{"compound": "Ti5AuIn4", "space_group": "P4/mmm", "method": "r2SCAN+SOC", "remark": "doubtful: it includes the strain energy of another functional's geometry", "formation enthalpy [eV/atom]": -0.3}